According to r2SCAN+rVV10 with HSE06 band edges, the Mg3Sb2(0001) [P-3m1]/GaAs(110) [F-43m] interface has a VBO (film − the substrate) of 0.351 eV and a CBO (film − the substrate) of -0.438 eV.
At the r2SCAN+rVV10 with HSE06 band edges level, the CdCN2(01-12) [R-3m]/TiO2(110) [P42/mnm] interface shows a VBO (film − the substrate) of 1.44 eV and a CBO (film − the substrate) of 1.66 eV.
At the r2SCAN+rVV10 with HSE06 band edges level, Pnma BaCu2S2(001) on P4/nmm CaHCl(001) shows a VBO (film − the substrate) of 3.62 eV and a CBO (film − the substrate) of 0.730 eV.
According to r2SCAN+rVV10 with HSE06 band edges, Pm-3m SrZrO3(100) on Pm-3m RbMnF3(100) has a VBO (film − the substrate) of 0.158 eV and a CBO (film − the substrate) of -0.479 eV.
According to r2SCAN+rVV10 with HSE06 band edges, the Ge2Sb2Te5(0001) [P-3m1]/ZnP2(001) [P43212] interface has a VBO (film − the substrate) of 0.561 eV and a CBO (film − the substrate) of -1.23 eV.
At the r2SCAN+rVV10 with HSE06 band edges level, the InP(110) [F-43m]/CuAlO2(10-10) [P63/mmc] interface, coincidence cell 2 shows a VBO (film − the substrate) of 1.11 eV and a CBO (film − the substrate) of -1.01 eV.
According to r2SCAN+rVV10 with HSE06 band edges, the CuBS2(101) [I-42d]/HfO2(010) [Pbca] interface has a VBO (film − the substrate) of 3.06 eV and a CBO (film − the substrate) of -0.213 eV.
At the r2SCAN+rVV10 with HSE06 band edges level, the GaN(111)A [F-43m]/MoS2(0001) [P63/mmc] interface shows a VBO (film − the substrate) of -1.91 eV and a CBO (film − the substrate) of -0.353 eV.
According to r2SCAN+rVV10 with HSE06 band edges, the InVO4(011) [Cmcm]/RuS2(100) [Pa-3] interface has a VBO (film − the substrate) of -2.19 eV and a CBO (film − the substrate) of 0.704 eV.
According to r2SCAN+rVV10 with HSE06 band edges, the Ta2O5(100) [C2/c]/SnO2(101) [P42/mnm] interface has a VBO (film − the substrate) of -0.0100 eV and a CBO (film − the substrate) of 1.82 eV.
According to r2SCAN+rVV10 with HSE06 band edges, the AlAs(110) [F-43m]/CsPbBr3(010) [Pnma] interface has a VBO (film − the substrate) of 0.455 eV and a CBO (film − the substrate) of 0.767 eV.
According to r2SCAN+rVV10 with HSE06 band edges, the SrCl2(111) [Fm-3m]/MoTe2(0001) [P63/mmc] interface has a VBO (film − the substrate) of -3.07 eV and a CBO (film − the substrate) of 2.37 eV.
At the r2SCAN+rVV10 with HSE06 band edges level, the BaSiO3(001) [P212121]/HfZrO4(110) [P-1] [baddeleyite (110)] interface shows a VBO (film − the substrate) of -1.13 eV and a CBO (film − the substrate) of -0.0406 eV.
According to r2SCAN+rVV10 with HSE06 band edges, the RbH(100) [Fm-3m]/CdSe(110) [F-43m] interface has a VBO (film − the substrate) of 0.00894 eV and a CBO (film − the substrate) of 2.52 eV.
According to r2SCAN+rVV10 with HSE06 band edges, the Ba2ZrO4(001) [I4/mmm]/AlInP2(100) [P-4m2] [zincblende (110)] interface has a VBO (film − the substrate) of -1.29 eV and a CBO (film − the substrate) of 1.13 eV.
According to r2SCAN+rVV10 with HSE06 band edges, R-3m NaErS2(10-11) on Pnma Ca2Ge(001) (remark: 4f levels left out) has a VBO (film − the substrate) of -2.87 eV and a CBO (film − the substrate) of -0.422 eV.